Simulation summary

GGA-PBEsol gives Pb substituting for Tl in AgCuTl2Cl6 (I4/mmm) (1 in 8) (remark: doubtful) a substitution energy of -0.6 eV.